Calculated properties

amorphous InGaZnO4 of low density (5.24 g/cm³), In atom (bonded to 5 O; 3.89 Å from the defect) at interstitial H (charge +1; as a hydroxyl; nearest metals Zn at 2.7 Å, Zn at 2.7 Å, Zn at 2.7 Å, Zn at 3.5 Å and In at 3.8 Å) by r²SCAN (remark: not checked against measurements; a learned potential made the glass; without the cell's charged background, about 0.2 eV higher per unit of positive charge; with the core hole its sign may differ) -> ΔEB(In 1s, initial state) with respect to the pristine-film In average -0.17 eV, initial-state In 1s core-level binding energy shift relative to the same atom in the defect-free structure -0.02 eV
gas-phase DEA reaction GaFCl + e⁻ → GaF + Cl⁻ by CCSD(T)//ωB97X-D3(BJ) (remark: not checked against measurements) -> reaction threshold energy from thermochemistry at 0 K -1.73 eV